Computed values

Q: What does B2GP-PLYP-D3(BJ)//ωB97X-D3(BJ) give for the gas-phase dissociative ionization e⁻ + SnEt → Sn⁺ + C2H5 + 2 e⁻ (remark: not checked against measurements)?
A: The thermochemical threshold energy at 0 K is 9.09 eV.

Task: estimate the PBE0-D3(BJ)//ωB97X-D3(BJ) result for the gas-phase ion-pair formation e⁻ + NbF3 → NbF2⁺ + F⁻ + e⁻ (remark: not checked against measurements; a ground state's spin is unsure).
Answer: thermochemical threshold energy at 0 K 10.47 eV

Task: estimate the CCSD(T)//ωB97X-D3(BJ) result for dissociative electron attachment to gas-phase GeH2(NH2) forming NH2⁻ and GeH2 (remark: not checked against measurements).
Answer: thermochemical threshold energy at 0 K 1.80 eV

Task: estimate the r²SCAN-D4//ωB97X-D3(BJ) result for electron-impact ion-pair formation from gas-phase Si(CF3)2 yielding rearranged Si(CF3)⁺ and the CF3⁻ anion (remark: not checked against measurements).
Answer: thermochemical threshold energy at 0 K 7.99 eV

Q: What does CCSD(T)//ωB97X-D3(BJ) give for the gas-phase electron-impact dissociative ionization SiF2(OSiH3) + e⁻ → SiH3O⁺ (rearranged) + SiF2 + 2e⁻ (remark: not checked against measurements)?
A: The thermochemical threshold energy at 0 K is 9.83 eV.

Q: What does B2GP-PLYP-D3(BJ)//ωB97X-D3(BJ) give for the gas-phase reaction e + AlFBr → AlBr + F⁺ + 2e (remark: not checked against measurements)?
A: The thermochemical threshold energy at 0 K is 22.02 eV.

Q: What does CCSD(T)//ωB97X-D3(BJ) give for the gas-phase dissociative ionization e⁻ + HO2 → OH⁺ + O + 2 e⁻ (parent molecule: hydroperoxyl radical) (remark: not checked against measurements)?
A: The thermochemical threshold energy at 0 K is 15.63 eV.

Task: estimate the PBE0-D3(BJ)//ωB97X-D3(BJ) result for the gas-phase dissociative ionization e⁻ + AlBrI → AlI⁺ + Br + 2 e⁻ (remark: not checked against measurements).
Answer: thermochemical threshold energy at 0 K 11.19 eV

Task: estimate the r²SCAN-D4//ωB97X-D3(BJ) result for dissociative electron attachment to gas-phase SnCl2(AsH3) yielding Cl⁻ and SnCl(AsH3) (remark: not checked against measurements).
Answer: thermochemical threshold energy at 0 K 0.40 eV

Task: estimate the r²SCAN-D4//ωB97X-D3(BJ) result for the gas-phase dissociative electron attachment e⁻ + As(NMe2)2 → As(NMe2) + NMe2⁻ (remark: not checked against measurements; a ground state's spin is unsure).
Answer: thermochemical threshold energy at 0 K 1.76 eV

Q: What does r²SCAN-D4//ωB97X-D3(BJ) give for the gas-phase dissociative electron attachment e⁻ + AlMe2Et → AlMeEt⁻ + CH3 (remark: not checked against measurements)?
A: The thermochemical threshold energy at 0 K is 2.46 eV.

Q: What does ωB97M-V//ωB97X-D3(BJ) give for the gas-phase reaction e + C5F12 → CF3CF2CFCF2CF3 + F⁺ + 2e (parent molecule: perfluoropentane)?
A: The thermochemical threshold energy at 0 K is 22.27 eV.